DFT-r2SCAN predicts that Cl1 In5 Se5 [No. 11] has a calculated E$_{P}$ at the smallest direct gap of 0.00 eV. DFT-r2SCAN gives CuPt-ordered GaAlAs$_{2}$ a calculated E$_{P}$ at the smallest direct gap of 12.07 eV. r2SCAN+rVV10 predicts that Al1 Sb1 Te1 Zn1 [No. 160] has a calculated E$_{P}$ at the smallest direct gap of 1.97 eV. DFT-r2SCAN predicts that Ga3 O12 Sc2 Y3 [No. 230] has a calculated E$_{P}$ at the smallest direct gap of 4.23 eV. DFT-r2SCAN predicts that S2 Si1 [No. 43] (gap: HSE06, wavelength: 589, thickness: 500) has a calculated E$_{P}$ at the smallest direct gap of 0.04 eV. DFT-r2SCAN predicts that O6 Sn1 Ti2 [No. 162] (gap: HSE06, wavelength: 589, thickness: 500) has a calculated E$_{P}$ at the smallest direct gap of 0.02 eV. DFT-r2SCAN gives As2 Ba2 Zn1 [No. 72] a calculated E$_{P}$ at the smallest direct gap of 0.98 eV. DFT-r2SCAN predicts that Ba1 Bi2 O6 [No. 162] (gap: HSE06, wavelength: 589, thickness: 500) has a calculated E$_{P}$ at the smallest direct gap of 0.06 eV.